First-principles data

compound	symmetry	system	theory	result
dhcp FeH(11-20) slab	P6_3/mmc	6.5 Å film	r2SCAN+rVV10	magnetic moment 1.33 μ_B/atom
KBaHgSb	F-43m	(110) surface, 14.4 Å film	N12-SX	E_vac − E_CBM 2.02 eV